First-principles data

In2Al2PAs3 [Cmm2] by MACE-MPA-0 (machine-learned potential) → V/N 25.5 Å³/atom